{"compound": "alpha-Al2O3", "space_group": "R-3c", "system": "substitutional Pt on the Al site (Pt_Al), charge +2, spin 1/2, about C1 symmetry, nucleus: Pt with 6 O at 1.90 to 1.98 Å, part of the defect and with the most spin", "method": "r²SCAN on HSE06 geometries", "remark": "transition-metal guests' couplings missed their lab check; much of the isotropic part may be the PAW potential's error; the orbital term is left out, and may be large; in a test radical the isotropic part was over 25% off the all-electron value", "isotropic ¹⁹⁵Pt hyperfine coupling a [MHz]": -364}
{"compound": "zinc blende GaP", "space_group": "F-43m", "system": "substitutional Pt on the Ga site (Pt_Ga), charge -2, spin 1/2, about Cs symmetry, nucleus: Pt with 4 P at 2.32 to 2.33 Å, part of the defect and with the most spin", "method": "DD-PBE0 on HSE06 geometries", "remark": "transition-metal guests' couplings missed their lab check; much of the isotropic part may be the PAW potential's error; the orbital term is left out, and may be large", "isotropic ¹⁹⁵Pt hyperfine coupling a [MHz]": -144}